{"formula": "trigonal InGa7Te3Se5", "sg": "P3m1", "case": "[11-20], [0001] shear strain component = +1.12%", "xc": "PBE+D3(BJ)", "calculated lowest direct bandgap [eV]": 0.271}
{"formula": "monoclinic Sc2GaN3", "sg": "C2/m", "xc": "DFT (PBE)", "calculated lowest direct bandgap [eV]": 0.781}
{"formula": "tetragonal barium aluminum tantalate (Ba2AlTaO6)", "sg": "P4/mmm", "case": "constrained to the Ba2TiTaO6 lattice", "xc": "MS2", "calculated lowest direct bandgap [eV]": 1.524}
{"formula": "ScInGaN3", "sg": "P3m1", "xc": "revPBE", "calculated lowest direct bandgap [eV]": 1.000}